Simulation summary

HSE06, with r2SCAN's spin-orbit correction run on Al3 Bi1 In2 Sb4 (R3m), wavelength: 980, thickness: 1000, diameter: 20, bias: 1, gap: HSE06, bands: hse06 finished: calculated bandgap of the photodiode absorber = 0.71 eV